First-principles data

We ran vdW-DF3-opt2 on Sc5Co2As in Fmmm and found that its density of states N(E) averaged over approximately EF ± 0.4 eV is 1.048 states/eV per atom.
We ran LDA on a neutral Mg antisite on the Mo site (Mg_Mo) in MgMo2Si2 in P4/mbm (30-atom host supercell) and found that its density of states N(E) averaged over approximately EF ± 0.4 eV is 0.295 states/eV per atom.
When As on the Te site (As_Te) (site 2 of 3) in HfPt3Se5Te3 in P3m1 (1 in every 9 substituted) is calculated with HISS, the density of states N(E) averaged over approximately EF ± 0.4 eV is 0.099 states/eV per atom.
When ZrMoSi in Pnma is calculated with vdW-DF-C09, the density of states N(E) averaged over approximately EF ± 0.4 eV is 0.482 states/eV per atom.
We ran r2SCAN on Cl on the O site (Cl_O) (site 1 of 8) in Ti2TaNbO8 in Cm (1 in every 32 substituted) and found that its density of states N(E) averaged over approximately EF ± 0.4 eV is 0.419 states/eV per atom.
We ran r2SCAN+rVV10 on Cu5Pd3Sn3 in Cm and found that its density of states N(E) averaged over approximately EF ± 0.4 eV is 0.293 states/eV per atom.
We ran HSE06 on Al on the Nb site (Al_Nb) (7-fold site) in Nb5Te4 in I4/m (10% Al-doped) and found that its density of states N(E) averaged over approximately EF ± 0.4 eV is 0.300 states/eV per atom.
We ran PBEsol on a neutral Ag interstitial in Au4Ag7Sb in C2/m (36-atom cell) and found that its density of states N(E) averaged over approximately EF ± 0.4 eV is 0.263 states/eV per atom.
We ran r2SCAN on BaPt2As2 in I4/mmm and found that its density of states N(E) averaged over approximately EF ± 0.4 eV is 0.434 states/eV per atom.
We ran r2SCAN+SOC on Nb on the Hf site (Nb_Hf) in VHf2TaC4 in R-3m (1 in every 8 substituted) and found that its density of states N(E) averaged over approximately EF ± 0.4 eV is 0.332 states/eV per atom.
When Au substituting for Ir (site 1 of 2) in TaIr in Pmma (1 in 12) is calculated with PBEsol, the density of states N(E) averaged over approximately EF ± 0.4 eV is 0.740 states/eV per atom.
When Sr3Ca4Zn in P4/mmm is calculated with PBEsol, the density of states N(E) averaged over approximately EF ± 0.4 eV is 1.185 states/eV per atom.
We ran r2SCAN+SOC on Ga on the Ge site (Ga_Ge) (next to 6 Hf and 3 Pd) in HfPdGe in P31m (1 in every 9 substituted) and found that its density of states N(E) averaged over approximately EF ± 0.4 eV is 0.423 states/eV per atom.
When MoWB in P4/mbm is calculated with HSE12s+SOC, the density of states N(E) averaged over approximately EF ± 0.4 eV is 0.441 states/eV per atom.
When Al on the Ga site (Al_Ga) (4-fold site) in Ba2Au4AgGa3 in P-4m2 (1 in every 12 substituted) is calculated with HSE06, the density of states N(E) averaged over approximately EF ± 0.4 eV is 0.433 states/eV per atom.
We ran HSE06 on MgRuO4 in P2/c and found that its density of states N(E) averaged over approximately EF ± 0.4 eV is 0.268 states/eV per atom.
When Ca2ScCuO6 in Fm-3m is calculated with r2SCAN, the density of states N(E) averaged over approximately EF ± 0.4 eV is 0.378 states/eV per atom.
When Ga on the Ge site (Ga_Ge) in YTaGe in P4/nmm (1 in every 8 substituted) is calculated with r2SCAN+SOC, the density of states N(E) averaged over approximately EF ± 0.4 eV is 0.699 states/eV per atom.
We ran PBEsol on UNi4Zn in F-43m and found that its density of states N(E) averaged over approximately EF ± 0.4 eV is 1.355 states/eV per atom.
When Ag3InGa2Se6 in C2/m is calculated with r2SCAN, the density of states N(E) averaged over approximately EF ± 0.4 eV is 0.282 states/eV per atom and the AgInSe2–AgGaSe2 mixing energy (R-3m endmembers as reference) is 6.606 meV/atom.
We ran PBEsol on Cu substituting for Pd in PdNi4AlP in P4/mmm (1 in 4) and found that its density of states N(E) averaged over approximately EF ± 0.4 eV is 0.334 states/eV per atom.
We ran TM on Si on the Sn site (Si_Sn) (site 1 of 3) in MgMn6Sn6 in P6/mmm (16.7% Si-doped) and found that its density of states N(E) averaged over approximately EF ± 0.4 eV is 0.532 states/eV per atom, its spin polarisation near the Fermi level is -36.09 % and its maximum site-projected spin moment is 2.273 μB.
When a neutral In antisite on the Se site (In_Se) in In3SbSe2 in I4/mmm (30-atom host supercell) is calculated with r2SCAN, the density of states N(E) averaged over approximately EF ± 0.4 eV is 0.270 states/eV per atom.
We ran r2SCAN on Ti on the Ta site (Ti_Ta) in Ta2NbGa2 in P4/mbm (1 in every 12 substituted) and found that its density of states N(E) averaged over approximately EF ± 0.4 eV is 0.381 states/eV per atom.
We ran PBEsol on a neutral Sn antisite on the Rh site (Sn_Rh) (10-fold site) in Rh5Sn7 in I4mm (36-atom host supercell) and found that its density of states N(E) averaged over approximately EF ± 0.4 eV is 0.361 states/eV per atom.
When Ta2Ni3Zn in P6_3/mmc is calculated with HSEsol, the density of states N(E) averaged over approximately EF ± 0.4 eV is 0.776 states/eV per atom.
When a neutral La vacancy (next to 4 As, 4 Ge and 8 Pd) in La2Pd4Ge3As in P4mm (30-atom cell) is calculated with r2SCAN, the density of states N(E) averaged over approximately EF ± 0.4 eV is 0.538 states/eV per atom.
When Al on the Ga site (Al_Ga) in RhPtGa4 in P4/mmm (1 in every 16 substituted) is calculated with HSE06, the density of states N(E) averaged over approximately EF ± 0.4 eV is 0.376 states/eV per atom.
When Si on the Al site (Si_Al) (5-fold site) in La2AuZn4Al3 in P-4m2 (1 in every 12 substituted) is calculated with BEEF-vdW, the density of states N(E) averaged over approximately EF ± 0.4 eV is 0.476 states/eV per atom.
When Zr substituting for Hf in HfMoN in P4/nmm (25% Zr) is calculated with r2SCAN+SOC, the density of states N(E) averaged over approximately EF ± 0.4 eV is 0.376 states/eV per atom.
We ran r2SCAN+rVV10 on Li on the Fe site (Li_Fe) (site 2 of 2) in hexagonal BaFeO3 (1 in every 6 substituted) and found that its density of states N(E) averaged over approximately EF ± 0.4 eV is 0.097 states/eV per atom, its spin polarisation near the Fermi level is 21.45 %, its net spin magnetization integrated over the cell is 17 μB and its maximum site-projected spin moment is 3.697 μB.
We ran r2SCAN on Nb on the vanadium site (Nb_V) in Ti4VN4 in I4/m (1 in every 4 substituted) and found that its density of states N(E) averaged over approximately EF ± 0.4 eV is 0.426 states/eV per atom.